β-ZrF4(-111) slab, reaction ZrH2* + F* + SiH4(g) → ZrH3* + SiH3F(g) at a top Zr atom (originally bonded to 6 F), A = 1.80 nm² per surface cell
functional: HSE06-D3(BJ)//r²SCAN+rVV10
remark: not checked against measurements
ligand-uptake reaction energy: 0.75 eV